Simulation summary

* non-crystalline In–Ga–Zn oxide with [In]:[Ga]:[Zn] = 10:1:1, O atom (neighbours Ga at 1.85 Å (which has 4 O), In at 2.10 Å (6 O), In at 2.18 Å (6 O)), melt-quench model no. 2, without defects, 1 eV smearing, energy calibration from the experimental ZnO peak position: r2SCAN with a full core hole (remark: such values missed their lab check; a learned potential made the glass) onset energy of the oxygen K-edge NEXAFS spectrum at the 0.25 Mb level 531.95 eV, spectral centroid E_c of the oxygen K-edge absorption in the range 528 to 548 eV 538.43 eV, O K-edge NEXAFS peak position (1st of 4) 533.7 eV, energy of the 2nd of 4 peaks in the O K-edge XANES 536.9 eV, energy of the 3rd of 4 peaks in the O K-edge XAS spectrum 540.8 eV, O K-edge XANES peak energy (peak 4 of 4) 545.4 eV
* low-density amorphous structure of InGaZnO₄ at 4.75 grams per cubic centimetre, O atom (bonded to 1 Ga and 2 Zn at 1.82 to 1.94 Å), quenched structure 8, no defects: DFT-r2SCAN (remark: such values missed their lab check; a learned potential made the glass) oxygen-17 quadrupolar coupling C_Q 3.77 MHz, EFG tensor asymmetry 0.57
* amorphous SiO2 with 4.1 OH per nm², reaction Mo(CO)6 → Mo(CO)5* + CO at a full inhibitor layer of pivalic acid (bound by tBuCOOH + OH* → C5H9O2* + H2O; 2.8 per nm²), 1.45 nm² cell, gas at 10 Pa: transition-state theory on r2SCAN+rVV10 (remark: not checked against measurements; one patch of a glass that a learned potential made; the slab has a lower form; with estimated vibrations) log10 of the pre-exponential factor for the reaction from the adsorbed state in s⁻¹ at 250 °C 12.1, log10(k/s⁻¹) from the adsorbed state at 250 °C -7.1
* cleavage of the Si–O bond in Si(CH₃)₃-OSiH₃, a molecular model of low-k organosilicate glass, by the F⁻ ion in water, 3 extra explicit H2O, [etchant] = 1 M, associative pathway: ωB97M-V/SMD//B3LYP-D4 (remark: this method missed its lab check) Gibbs free energy of activation ΔG‡ at 25 °C for the greatest climb from the reactants or any previously reached minimum 85.9 kJ/mol, log10 of the per-bond transition state theory rate in s⁻¹ at 25 °C in 1 M etchant -2.3, base-10 logarithm of the second-order rate constant per bond in L/(mol·s) from the Eyring equation at 25 °C and infinite dilution -2.3
* zinc-blende GeSi (space group F-43m), Zr on Ge's site, ordered model, neutral, Zr relaxed off the site, 1e20 defects/cm³: PBEsol (partly with r2SCAN force constants) + T-matrix and Boltzmann transport (remark: the same calculation in r2SCAN missed its lab check; from a small supercell, whose images affect the defect strongly; the real, disordered material conducts heat much less well) κ_lat at room temperature with boundary scattering (L = 20 nm) 6.54 W/m·K, κ_lat at room temperature with boundary scattering (L = 100 nm) 12.0 W/m·K, κ_lat at room temperature with boundary scattering (L = 1000 nm) 20.6 W/m·K
* monoclinic HfO2(010) between Pt(111) electrodes, Pt atom (bonded to 1 O at 2.12 Å and 9 Pt at 2.74 to 2.86 Å; in the electrode's outer plane) in a stack: r2SCAN ΔSCF (remark: atoms' shifts narrowly missed their lab check; one small model of the interface) Pt 4f core-level shift relative to the mean binding energy inside the electrode 0.39 eV
* Si(100)-2×1:H, with a single H on every dimer atom, reaction [C4H9O3P]H* + Hf(NMe2)4 → [C4H9O3P]Hf(NMe2)3* + HNMe2 (Hf(NMe2)4 = tetrakis(dimethylamido)hafnium) at a full inhibitor layer of butylphosphonic acid (bound by BuPO3H2 + H* → PC4H10O3* + H2; 5.1 per nm²), 1.18 nm² supercell, gas pressure 10 Pa: transition-state theory on rev-vdW-DF2//r2SCAN+rVV10 (remark: not checked against measurements; from a constrained structure, not a true saddle; the final products' energy is unknown; with estimated vibrations) common logarithm of the net per-site reaction rate in s⁻¹ at 150 °C, competition from other reactions ignored -52.9, common logarithm of the net per-site reaction rate in s⁻¹ at 250 °C, competition from other reactions ignored -43.8, common logarithm of the net per-site reaction rate in s⁻¹ at 350 °C, competition from other reactions ignored -37.6
* clean RuAl(110) slab, Sn atom (in Cl2Sn; bonded to 2 Cl, and to Ru of the surface) of reacted SnCl4 (split into Cl2Sn (on Ru) and 2 × Cl (on Al and Ru)), coverage 1.00 × 10¹⁴ cm⁻²: RPBE ΔSCF on r2SCAN+rVV10 geometries (remark: not checked against measurements; other products may be lower) ΔE_B(Sn 3d5/2) relative to Sn bound to 4 Cl in SnCl₄(g), with the adsorbate-free work function φ added to the Fermi-referenced E_B -4.55 eV
* the gas-phase dissociative electron attachment e⁻ + CF3CH2CF3 → CF3CH2 + CF3⁻, parent molecule: 1,1,1,3,3,3-hexafluoropropane: ωB97M-V//ωB97X-D3(BJ) (remark: not checked against measurements) thermochemical threshold at 0 K 2.40 eV
* breaking of the Si-O bond in a cluster model of SiO₂, Si(OH)₃-OSiH₃, on reaction with HF₂⁻ in the aqueous phase, no further explicit waters, etchant at 1 mol/L, associative path: LC-ωPBE-D3(BJ)/SMD//B3LYP-D4 (remark: this method missed its lab check; the change with temperature is unreliable; with so few waters the separated reactants lie too high, so the etchant seems too reactive) log10 of the per-bond transition state theory rate in s⁻¹ at 80 °C in 1 M etchant 6.1
* baddeleyite-type HfO₂, interstitial N atom (Nᵢ), M_tot = 0 μ_B at q = +1, M_tot = 1 μ_B at q = 0, metastable state at q = 0: DFT-r2SCAN (remark: one vibration describes it poorly; from an extrapolated curve; such barriers missed their lab check, and real ones can be far lower) E_b,n (classical, CC diagram, q = +1 before capture) 0.06 eV
* an NbOI2-type monolayer of NbOBr2, at -2% biaxial strain, relaxed from a polar start: DFT (LDA) (remark: the same calculation in r2SCAN+rVV10 missed its lab check; it has no polar well) polar displacement of the metals along the metal-oxygen chain axis 0.000 Å
* Ru(0001)-p(2×2)-O (θ = 1/4, hcp sites), surface Ru atom (bonded to H and 9 Ru; 1.2 Å below the adsorbate-free surface's top heavy atom) beside intact adsorbed GaMe3, coverage 0.99 × 10¹⁴ cm⁻²: r2SCAN+rVV10 (remark: at best metastable, as a reacted form is lower) bond length d(Ru-H) 2.00 Å, smallest bonded Ru–Ru distance 2.58 Å, maximum bond distance r_max(Ru–Ru) 2.72 Å
* single Cl-for-Rh substitution 4.3 Å under the mixed Al–Rh termination of RhAl(110): rev-vdW-DF2 perpendicular height of chlorine measured from the outermost atoms of the clean surface -3.72 Å, off-site displacement of Cl 0.62 Å, shortest Cl–Al distance 2.39 Å, shortest Cl–Rh distance 2.57 Å, q_Bader(Cl) -0.98 e, maximal displacement magnitude among host atoms 0.25 Å
* gas-phase reaction Si(CH3)3(N(CH3)2) + cyclo[CH2SiH2CH2SiH2] → Si(CH3)3(CH2SiH2CH2SiH2N(CH3)2), second reactant: a molecular model of a carbosilane ring of two Si; surface modeled: a low-k organosilicate: transition-state theory with Eckart tunneling on PW6B95-D3(BJ)//ωB97X-D3(BJ) (remark: not checked against measurements) log10 k at 100 °C (high-pressure limit, k in cm³ molecule⁻¹ s⁻¹) -35.9, log10 k at 200 °C (high-pressure limit, k in cm³ molecule⁻¹ s⁻¹) -31.9, log10 k at 300 °C (high-pressure limit, k in cm³ molecule⁻¹ s⁻¹) -29.2, log10 k at 400 °C (high-pressure limit, k in cm³ molecule⁻¹ s⁻¹) -27.3
* 2×1-reconstructed (100) face of germanium with each row consisting of identically oriented OH–Ge–Ge–H dimers, loss peak (mostly the Ge-H stretch of GeH bonded to three Ge) in the infrared difference spectrum (after less before, reacting groups only, field normal to the surface, 20 cm-1 line width) of the step O-H* + Hf(NMe2)4 → O-Hf(NMe2)3* + HNMe2, cell area 1.3 nm²: r2SCAN+rVV10 (remark: the product may have lower forms) ω_harm 2067 cm^-1
* polar orthorhombic Hf₀.₅Zr₀.₅O₂ (space group 29) with a cation-site Ce fraction of 6.25%, (111) film, -1% biaxial strain, Hf₁₅Zr₁₅Ce₂O₆₄ SQS cell, homogeneous polarization switching via Pbcm with O crossing the cation planes: DFT (LDA) (remark: not checked against measurements) ΔE_sw (switching barrier) 139.3 meV per formula unit, E_reversed − E_initial (dopants fixed in place) 3.2 meV per formula unit, spontaneous polarization P_s (half the switched charge along c) 67.6 μC/cm²
* wurtzite AlN, Mn-on-Al substitution (Mn(Al)), defect conc. 1E20/cm3, q = +2, 2 unpaired e⁻, directional avg., excl. free-carrier scattering: PBEsol (partly with r2SCAN force constants) + T-matrix and Boltzmann transport (remark: the same calculation in r2SCAN missed its lab check on dopants that give free carriers; the defect's scattering is probably a little low; leaves out scattering by the defect's spin or reorientation) lattice thermal conductivity at room temperature with defect scattering from force-constant changes only 223 W/m·K
* 2H-WSe₂, Rh-on-W substitution (Rh(W)), growth conditions chosen to minimise the dopant's formation energy, chemical potentials of -0.5 eV (Rh) and -0.76 eV (W) referenced to the elements: r2SCAN+rVV10 with HSE06 band edges (remark: the defect may not keep this charge in a larger cell; not checked against measurements) E_f(q = +3, E_F = E_VBM) 2.61 eV, E_f(q = -3, E_F = E_VBM) 6.60 eV
* wurtzite GaN alloyed with B at 16.7% of the cation sites, ε = -2% (biaxial), (0001) film, Ga₄₀B₈N₄₈ SQS supercell, collective wurtzite-to-wurtzite inversion via the layered-hexagonal geometry: r2SCAN+rVV10 spontaneous polarization P_s (half the switched charge along c) 149.4 μC/cm², average relative displacement of anions and cations on polarization reversal 1.284 Å, path-averaged dynamical charge of the anion -2.90 e
* the reaction CCO* → CO* + C* on Mo(321): harmonic transition-state theory on optB88-vdW//rev-vdW-DF2 (remark: the same calculation in rev-vdW-DF2 missed its lab check on barriers) log10 of the forward rate constant in s⁻¹ at 200 °C 4.3, log10 of the forward rate constant in s⁻¹ at 300 °C 5.8, log10 of the forward rate constant in s⁻¹ at 400 °C 6.9, lg(k_rev/s⁻¹) at 300 °C, site-normalised, unit coverages 5.2
* bare W(110), bis(cyclopentadienyl)dimethylhafnium adsorbed on a full inhibitor layer of ethanol (bound by EtOH → C2H5O* + ½ H2; 6.7 per nm²), 1.48 nm² cell: r2SCAN+rVV10 (remark: not checked against measurements) molecular adsorption energy, E(surface + molecule) − E(surface) − E(molecule) -0.61 eV
* alpha-Al₂O₃, interstitial Rh atom (Rhᵢ), net magnetization 0 μB (q = -1), 1 μB (q = -2): DFT-r2SCAN (remark: the same atoms are lower as another defect) mass-weighted structural difference ΔQ = (Σ m_i ΔR_i²)^½ between charge states -1 and -2 3.30 amu^½ Å, maximum atomic displacement between charge states -1 and -2 0.26 Å
* (0001) Al₀.₂₅Ga₀.₇₅N capped with Al₂O₃, Al atom (bonded to 5 O at 1.81 to 1.97 Å; 2.1 Å from the defect's centre; 1.8 Å into the amorphous Al2O3 from the interface at the Ga face (0001) of Al0.25Ga0.75N) at an O vacancy (charge 0; 0.8 Å into the amorphous Al2O3 from the interface at the Ga face (0001) of Al0.25Ga0.75N) in a stack: HSE06 ΔSCF (remark: atoms' shifts narrowly missed their lab check; one small model of the interface; the glass has partly ordered; the frozen core made Al's shifts 12% off in test molecules) ΔE_B(Al 2p) relative to the same atom in the defect-free system 0.30 eV
* CH₃CH(CH₃)N/CoSi₂(111) (Si-terminated): rev-vdW-DF2 total net Bader charge summed over the adsorbate atoms -1.02 e, Δφ on adsorption at 1.12 nm² per adsorbate -0.50 eV, highest adsorbate normal-mode frequency (harmonic approximation) 3017 cm^-1
* Y₂Al (space group Pnma), after r2SCAN structural relaxation, unit cell with b < a < c: r2SCAN + spin-orbit coupling ballistic-limit conductance per cross-sectional area, current crossing the (111) plane 0.288 ×10¹⁵ S/m²
* non-crystalline In–Ga–Zn oxide with [In]:[Ga]:[Zn] = 1:4:1, O atom (bonded to 4 Ga; 3.62 Å from the defect) at an O vacancy (charge 0; the missing O was bonded to 3 Ga; nearest metals Ga at 1.6 Å, Ga at 1.7 Å, Ga at 2.4 Å, Ga at 2.8 Å and Ga at 3.2 Å): LAK on r2SCAN geometries (remark: such values missed their lab check; a learned potential made the glass) oxygen-17 quadrupolar coupling C_Q 2.71 MHz
* Cu (space group Fm-3m), step along [010] on the (100) surface, unreconstructed, one layer high: r2SCAN+rVV10 on rescaled PBEsol geometries (remark: this method missed its lab check) ratio of this step's formation energy per unit length to that of the step along [011] 1.30, isolated-step energy per unit length (extrapolated from terrace widths of 5.4 to 12.5 Å) 90.1 meV/Å
* (0001) surface of β-Si₃N₄ with 6.0 NH₂ nm⁻² and 6.0 NH nm⁻², etch step (*N)2(*NH)SiF + HF(g) → (*N)(*NH)SiF2 + *NH (HF breaking the Si-N back bond (to *N), with a neighbouring group of the surface as the proton's relay), 1.50 nm² surface cell: ωB97M-V//r2SCAN+rVV10 (remark: not checked against measurements) adsorption energy before reaction (negative if bound) -0.66 eV, energy change from the separated reactants to the product 0.09 eV, best-site reaction energy, ΔE_r, with the separated reactants as the zero of energy -0.24 eV
* aqueous cleavage of the Si-O bond of Si(CH3)3-OSiH3 (a cluster model of a low-k organosilicate) by acetic acid, 3 added explicit waters, c(etchant) = 1 mol/L, direct no-adduct path instead of the lowest path located: r2SCAN-D4/SMD//B3LYP-D4 (remark: this method missed its lab check) Gibbs free energy of activation ΔG‡ at 25 °C for the greatest climb from the reactants or any previously reached minimum 113.9 kJ/mol
* the reaction CH4* → CH3* + H* on Si-terminated ZrSi2(021) (axes c < a < b): rev-vdW-DF2 (remark: this method missed its lab check) activation energy from the adsorbed reactant 1.22 eV, apparent activation barrier, referenced to the gas-phase reactant 1.09 eV
* the reaction Ni(tmeda)Cl2* + Al(CH3)2* → Ni(tmeda)Cl* + Al(CH3)2Cl* on Al/Ni-terminated NiAl(110), tmeda: tetramethylethylenediamine: harmonic transition-state theory on r2SCAN+rVV10//rev-vdW-DF2 (remark: the same calculation in rev-vdW-DF2 missed its lab check on barriers; only an estimate, as no saddle converged; further bonds break past the saddle) log10 of the site-normalized forward rate constant in s⁻¹ at unit coverages, 200 °C 10.7, log10 of the site-normalized forward rate constant in s⁻¹ at unit coverages, 300 °C 10.8, log10 of the site-normalized forward rate constant in s⁻¹ at unit coverages, 400 °C 10.8, lg(k_rev/s⁻¹) at 300 °C, site-normalised, unit coverages 5.6